Formula, Symmetry, System, Theory, E (small strain) [GPa]
NbP, I41md, "NbAs-type structure, in tension along [001], other stresses relaxed", r²SCAN, 219
ZrC, Fm-3m, "in tension along [100], other stresses relaxed", r²SCAN, 429
Ag, Fm-3m, "in tension along [111], other stresses relaxed", r²SCAN, 110
NSc, "Fm3̄m, no. 225", "tensile axis ∥ [100], all other σ_ij = 0", r²SCAN, 369
AsB, "F4̄3m, no. 216", "tensile axis ∥ [221], all other σ_ij = 0", r²SCAN, 331